Within r²SCAN, K4Be3O5 (space group C2/c) (at 300 K) is found to have a frequency at 50% cumulative lattice thermal conductivity of 289 cm^-1 and a frequency at 90% cumulative lattice thermal conductivity of 465 cm^-1.

copper zinc palladium oxide (CuZnPdO4) (space group Imma, orthorhombic) (at 600 K) was studied in r²SCAN, where its percentage ratio of third-order to harmonic forces under classical thermal sampling equals 23, its % of heat-carrying phonon scattering from 4ph processes equals 10 and its percentage contribution of tunneling to thermal conductivity equals 4.